First-principles data

[TiO(H3SiO4)2(OH)2]²⁻ in aqueous solution, distorted square pyramidal, singlet, ligand bound by 2 O, protonated at O ×6; ligand, in any protonation state: silicate by ωB97M-V/SMD//B3LYP-D4 with no outer waters → minimum ligand O–Ti bond order (Wiberg) 0.48, WBI_max(Ti–O_ligand) 0.54, WBI for the terminal Ti–oxo bond 1.66, lowest Ti–OH WBI 0.56, largest Wiberg index between titanium and any coordinated OH⁻ 0.67